Y₂Cu₃Si (Fmmm) by r2SCAN+SOC => D(E) averaged from about 0.4 eV below to about 0.4 eV above E_F 0.560 states/eV per atom
Au₃SnSb₂ (I4/mmm), Mg(Sn) defect, 1 in 5 by r²SCAN => D(E) averaged from about 0.4 eV below to about 0.4 eV above E_F 0.404 states/eV per atom
Ru₅Co (P3̄m1), Ni(Co) defect, 16.7% Ni by HSE06 => D(E) averaged from about 0.4 eV below to about 0.4 eV above E_F 0.618 states/eV per atom, spin polarization P close to the Fermi level 4.02 %, maximum local spin moment 2.379 Bohr magnetons
diplatinum silicide (P31m), Cr(Si) defect (site 1 of 2), 1 in 9 by HSE06 => D(E) averaged from about 0.4 eV below to about 0.4 eV above E_F 0.209 states/eV per atom, spin polarization P close to the Fermi level 9.82 %, net magnetic moment of the simulation cell (spin only) 3.198 Bohr magnetons, maximum local spin moment 3.115 Bohr magnetons
YbCu₂ (P6₃/mmc), Mn(Cu) defect (site 1 of 2), 1 in 24 by PBEsol (remark: doubtful: the average over energy may be far from the value at the Fermi level itself, and can even change the other way) => D(E) averaged from about 0.4 eV below to about 0.4 eV above E_F 2.630 states/eV per atom, spin polarization P close to the Fermi level -4.32 %
AgInSe2 (R-3m), Sc substituting for Ag, 1 in 7 by N12 => D(E) averaged from about 0.4 eV below to about 0.4 eV above E_F 0.165 states/eV per atom
TaAu₂Cu (P4/mmm), neutral Au(Ta) defect, 32-atom cell by HSE06 => D(E) averaged from about 0.4 eV below to about 0.4 eV above E_F 0.448 states/eV per atom
Ru₅Pt₃ (Cmm2), neutral V(Ru) defect (next to 5 Pt and 7 Ru), 32-atom cell by r²SCAN => D(E) averaged from about 0.4 eV below to about 0.4 eV above E_F 1.133 states/eV per atom